Computed values

- body-centered cubic Mo(100) with one adsorbed Cl atom in each surface cell, simulation cell covering 159 Å² of surface: DFT-r2SCAN (remark: the bare face reconstructs in this cell) average interfacial Mo-Cl bond length (added atoms to substrate) 2.50 Å